Calculated properties

Calculations on S-site Zn in free-standing 2H-WS2 single layer with rev-vdW-DF2 (remark: a lower bound, as the guest's own compounds aren't counted; not checked against measurements) yield a W-rich formation energy for charge state q = 0, with zinc supplied from its hcp metal of 2.74 eV and a S-rich formation energy for charge state q = 0, with zinc supplied from its hcp metal of 3.98 eV. Calculations on the (O_Se)_2 complex on adjacent sites across the thickness of a free-standing 2H-MoSe2 single layer with r2SCAN+rVV10 (remark: not checked against measurements) yield a neutral-state formation energy with gaseous O2 and solid selenium as the reference phases of -3.30 eV. With r2SCAN+rVV10, we obtain for Ru_Mo–H_ad complex in free-standing monolayer 2H-MoS2 (remark: not checked against measurements) a formation energy when neutral (from hcp Ru, H2 gas and bcc Mo) of 3.21 eV. With rev-vdW-DF2, we obtain for CH2 substituting for N in freestanding monolayer h-BN (remark: the same atoms are lower as another defect; not checked against measurements) a formation energy when neutral (from graphite, H2 gas and N2 gas) of 4.72 eV.